Within r2SCAN ΔSCF on r2SCAN+rVV10 geometries, a Ru atom (bonded to 7 C, and to 2 Al and 2 Ru of the surface) of intact adsorbed Ru(EtCp)2 on bare RuAl(110) (coverage 1.00 per nm²) (remark: not checked against measurements; partly dissociated, with a bond stretched by over 18%; at best metastable, as a reacted form is lower; less sure for a transition metal in a compound) is found to have a core-level Ru 3d5/2 binding-energy shift (relative to Ru bonded to 10 C in gaseous Ru(EtCp)2, after adding the adsorbate-free surface's work function) of -1.06 eV, an initial-state part of the Ru 3d5/2 shift (relative to Ru bonded to 10 C in gaseous Ru(EtCp)2, after adding the adsorbate-free surface's work function) of 1.80 eV and a final-state (screening) part of the Ru 3d5/2 shift (relative to Ru bonded to 10 C in gaseous Ru(EtCp)2, after adding the adsorbate-free surface's work function) of -2.86 eV.